Computed values

| Crystal | Symmetry | System | Method | Remark | Initial-state Sc 2p binding-energy shift from the perfect crystal (one atom 3.8 Å from the defect's centre) [eV] |
|---|---|---|---|---|---|
| cubic Sc₂O₃ | Ia-3 | fluorine–vacancy complex (F_O–V_O), net charge +1 e | DFT (r2SCAN) | such values missed their lab check, which had only other elements | -0.02 |